Simulation summary

crystal  symmetry  system  functional  remark  surface energy [J/m²]
barium titanate (BaTiO3)  P2_1/m, #11  (001) surface plane, 12.6 Å thick film  vdW-DF  doubtful: it includes the strain energy of another functional's geometry  0.47